DFT results

Q: What does PBEsol+U give for 1T-NiLi$_2$O$_2$ (all spins aligned parallel)?
A: The magnetic moment is 0.4 μB/atom.

Task: estimate the hybrid DFT (HSE06) result for NiLaO$_6$I (P312, no. 149).
Answer: magnetic moment 0.2 μB/atom

Q: What does PBE+U give for SnCr$_3$PbO$_9$ (Cc, no. 9)?
A: The magnetic moment is 0.3 μB/atom.

Task: estimate the MS-PBEl result for InNi5 (P-62m).
Answer: magnetic moment 0.3 μB/atom

Q: What does DFT-LDA give for Ag$_2$Au$_6$Mn (C2/m, no. 12)?
A: The magnetic moment is 0.5 μB/atom.

Q: What does DFT-LDA give for Mg2Co2Ge (P4/mbm) (remark: doubtful)?
A: The magnetic moment is 0.0 μB/atom.

Task: estimate the DFT (PBEsol) result for AlRu$_3$YSb (P$\bar{6}$m2, no. 187).
Answer: magnetic moment 0.1 μB/atom

Q: What does PBEsol+SOC give for InFe$_7$N$_2$ (Fm$\bar{3}$m, no. 225) (-0.75% (001) biaxial strain)?
A: The magnetic moment is 1.2 μB/atom.

Q: What does DFT (PBEsol) give for Ni$_7$Rh$_3$ (C2/m, no. 12) (+1% (100) biaxial strain) (remark: doubtful)?
A: The magnetic moment is 0.6 μB/atom.

Q: What does hybrid DFT (HSE06) give for CoRuSrO$_6$ (P$\bar{3}$1m, no. 162)?
A: The magnetic moment is 0.2 μB/atom.

Task: estimate the r2SCAN+D3(BJ)+SOC result for C$_8$H$_{28}$F$_6$N$_2$O$_4$V$_2$ (P$\bar{1}$, no. 2) (P = 2 GPa).
Answer: magnetic moment 0.0 μB/atom

Q: What does rVV10 give for RuEuAs (P4/nmm, no. 129)?
A: The magnetic moment is 2.4 μB/atom.

Q: What does hybrid DFT (HSE06) give for manganese selenide (Cmcm, no. 63) (remark: not the ground state)?
A: The magnetic moment is 2.5 μB/atom.

Task: estimate the OFR2 result for trimanganese silicide (Pm$\bar{3}$n, no. 223) (P = 4 GPa).
Answer: magnetic moment 0.5 μB/atom

Task: estimate the PBEsol0 result for Mn$_3$B$_7$O$_{13}$Br (F$\bar{4}$3c, no. 219) (up-up-down spin configuration).
Answer: magnetic moment 0.2 μB/atom

Q: What does rVV10 give for FeSnPb2O6 (R-3) (R-3 ordered phase, 100% dissimilar pairs)?
A: The magnetic moment is 0.2 μB/atom.

Q: What does PBEsol+SOC give for Fe3Pd (P2/m)?
A: The magnetic moment is 2.1 μB/atom.

Task: estimate the hybrid DFT (HSE06) result for FeCuCaGe$_2$ (I$\bar{4}$m2, no. 119) (+2.4% (001) biaxial strain) (remark: not the ground state).
Answer: magnetic moment 0.6 μB/atom

Task: estimate the mBEEF result for Ni$_4$Co$_3$RuGe$_4$ (P3m1, no. 156).
Answer: magnetic moment 0.3 μB/atom

Task: estimate the DFT (PBEsol) result for Al$_{11}$Cr$_4$ (P$\bar{1}$, no. 2) (+3.6% [100] uniaxial strain).
Answer: magnetic moment 0.3 μB/atom

Task: estimate the DFT (r2SCAN) result for Ir$_3$CeB (Pm$\bar{3}$m, no. 221) (-1.6% (001) biaxial strain).
Answer: magnetic moment 0.0 μB/atom

Task: estimate the DFT (PBEsol) result for paramontroseite VO2 (Pnma) (+1% uniaxial strain along [001]).
Answer: magnetic moment 0.3 μB/atom

In experiments on PdCo (phase not stated) at ambient pressure, the saturation moment per atom is 1.16 μB.
Q: What does LAK give for PdCo (R$\bar{3}$m, no. 166) (P = 10 GPa)?
A: The magnetic moment is 1.1 μB/atom.

Task: estimate the hybrid DFT (HSE06) result for VMgO$_3$ (R$\bar{3}$, no. 148) (ferromagnetic).
Answer: magnetic moment 0.2 μB/atom